Crystal & Symmetry & Functional & Maximum atom-resolved spin moment [μ_B] \\
\hline
Fr2MnI6 & No. 225 & HISS & 4.176 \\